Crystal & Symmetry & Case & Theory & Result \\
\hline
CdPb4Te5 & I4/mmm & - & MACE-MPA-0 (machine-learned potential) & min. optical phonon freq. at Γ (imag. as negative) -51.25 cm^-1 \\
SmMn2Sn2 & I4/mmm & - & r2SCAN meta-GGA & ΔH_f -0.43 eV atom⁻¹ \\
Co2BiSbO6 & R-3 & spins ferromagnetic & MS0 & magnetization M 0.60 μ_B/atom \\
SnTe2 & P6_3mc & - & r²SCAN+D3(BJ) & elastic constant C44 7.89 GPa; Poisson's ratio (Voigt–Reuss–Hill average) 0.330 \\